Sr₅Mn₅O₁₃ (strontium manganese oxide) (P4/m, no. 83), ion: H, by: interstitial, directions: 3 by r2SCAN (on a learned potential's structures, which DFT didn't relax again where its forces were small, with any size correction from that potential's own relaxations) => 3D percolation barrier for interstitial H migration 0.48 eV